At the LDA level, the NbSiC2(10-10) surface (P63mc, no. 186) (film 5.5 angstroms in thickness) shows a surface energy per unit area of 1.92 J/m2.

At the r²SCAN level, the ZrMo2N3(0 1 0) surface (Cmc21, no. 36) (film 22.5 angstroms in thickness) shows a surface energy per unit area of 1.88 J/m2.

According to PET-OMat-S (machine-learned potential), the YCu2Er(1 1 0) surface (Fm-3m, no. 225) (film 4.8 angstroms in thickness) has a surface energy per unit area of 0.86 J/m2.

At the r²SCAN level, the Li3AlGa2S3Se3(0 1 0) surface (Cm, no. 8) (film 5.5 angstroms in thickness) shows a surface energy per unit area of 0.47 J/m2.

According to MACE-MPA-0 (machine-learned potential), the (101) surface of LaCo2Ge2 (I4/mmm) (3.8 Å film) has a surface energy per unit area of 1.35 J/m2.

At the PET-OMAD-S (machine-learned potential) level, the Cu2O(1 1 1) surface (Pn-3m, no. 224) (film 7.5 angstroms in thickness) shows a surface energy per unit area of 0.87 J/m2.

At the PBE level, the Sb4SeTe5(0 1 0) surface (C2/m, no. 12) (film 8.5 angstroms in thickness) (remark: doubtful: it includes the strain energy of another functional's geometry) shows a surface energy per unit area of 0.37 J/m2.

At the r²SCAN level, the SnSiO4(1 0 0) surface (P-421m, no. 113) (film 9.1 angstroms in thickness) shows a surface energy per unit area of 1.10 J/m2.

At the MS2 level, the (11-20) surface of GaAl2P3 (P3m1) (7.8 Å film) (remark: doubtful: it includes the strain energy of another functional's geometry) shows a surface energy per unit area of 0.99 J/m2.

According to PET-MAD-S 1.6 (machine-learned potential), the (11-20) surface of BaSi2 (P6/mmm) (4.1 Å film) has a surface energy per unit area of 0.56 J/m2.

According to WC, the (11-20) surface of Ga2AlP3 (P3m1) (3.9 Å film) (remark: doubtful: it includes the strain energy of another functional's geometry) has a surface energy per unit area of 0.77 J/m2.

According to PBEsol, the HfCoNiSi2(1 0 0) surface (I-4m2, no. 119) (film 5.5 angstroms in thickness) has a surface energy per unit area of 2.64 J/m2.